{"formula": "atomic H adsorbed on Ru(0001) precovered with 5.9 N per nm²", "case": "1.02 nm² cell", "xc": "rev-vdW-DF2", "shortest bond from adsorbate H to surface Ru [Å]": 1.88}